First-principles data

triclinic Ca2(BO3)(OH)·H2O (space group P1, no. 1) by r²SCAN + spin-orbit coupling → valence spin splitting 0.00 meV, conduction spin splitting 0.00 meV
monoclinic Rb2NaNpS4 (space group P2/m, no. 10) by r²SCAN+rVV10 → field gradient Vzz (Na) -0.43 ×10²¹ V/m², field gradient's asymmetry (Na) 0.74, quadrupole coupling size (Na) 1.09 MHz, highest NQR line (Na) 0.594 MHz
Ti2NbGe (space group P4/mmm) by r2SCAN meta-GGA → mean interband ε2 from 800 to 2500 nm 39
Ba3InGa4 (space group C2/m) by r2SCAN meta-GGA → absorption of a small sphere in water (400 to 700 nm) 23 μm²/μm³, absorption of a small sphere in water (700 to 1350 nm) 7.7 μm²/μm³